Simulation summary

Within r2SCAN+U, Mn₉O₈F₂ (space group Amm2) is found to have a theoretical E_g of 1.2 eV.
Within PBE, Dy₂PtAu₃In₂ (space group Pn3̄m) (remark: 4f levels left out) is found to have a theoretical E_g of 0.0 eV.
Lu₂MgSe₄ (space group Fd3̄m) was studied in HSE06, where its theoretical E_g equals 2.3 eV.
Within HSE06, K₂PtBr₄ (space group P4/mmm) is found to have a theoretical E_g of 2.7 eV.
Within HSEsol, CsLaBr₄ (space group R3̄m) is found to have a theoretical E_g of 5.1 eV.
KCdCl₃ (space group Pnma) was studied in r2SCAN+rVV10, where its theoretical E_g equals 4.3 eV.
LaMn4Sb12 (space group Im-3) was studied in r²SCAN, where its theoretical E_g equals 0.0 eV.
Within r2SCAN+U+rVV10, Rb₂LiMoCl₆ (space group R3) is found to have a theoretical E_g of 3.5 eV.
Within r²SCAN, Na3YBr6 (space group P21/c) is found to have a theoretical E_g of 4.8 eV.
Within r²SCAN, Pb₂VF₆ (space group Fm3̄m) is found to have a theoretical E_g of 0.0 eV.
CaTaBO₅ (space group C2/c) was studied in DD-r2SCANH with spin-orbit coupling, where its theoretical E_g equals 5.9 eV.
Within r²SCAN, LaNi₄Mn₃O₁₂ (space group Im3̄) is found to have a theoretical E_g of 0.0 eV.
Rb2BeF4 (space group Pnma) was studied in HSE06, where its theoretical E_g equals 9.3 eV.
Within r2SCANh, LiLu₂NbO₆ (space group R3) is found to have a theoretical E_g of 5.4 eV.
Within r2SCAN+rVV10, KTiBr₃ (space group P6₃/mmc) is found to have a theoretical E_g of 0.7 eV.
KRhSn₂S₆ (space group P3̄1m) was studied in HSE06, where its theoretical E_g equals 2.9 eV.
Within HSE06, LiDySe₂ (space group R3̄m) (remark: 4f levels left out) is found to have a theoretical E_g of 2.3 eV.
NO₂ (space group R3m) (start: HSE06) was studied in GW (G₀W₀@HSE06), where its theoretical E_g equals 4.0 eV.
Tl₂CaSnTe₄ (space group I4̄2m) was studied in HSE06, where its theoretical E_g equals 0.9 eV.
Within r2SCAN+rVV10, UOF2 (space group Cmcm) is found to have a theoretical E_g of 0.6 eV.
KZn₃InO₅ (space group R3m) was studied in HSE06, where its theoretical E_g equals 2.9 eV.
Within PBE, YSc₆Rh₂ (space group C2/c) is found to have a theoretical E_g of 0.0 eV.
LuYAc2S6 (space group P21/c) was studied in r²SCAN, where its theoretical E_g equals 2.9 eV.
Li₃LuO₃ (space group P2₁/m) was studied in HSEsol, where its theoretical E_g equals 6.2 eV.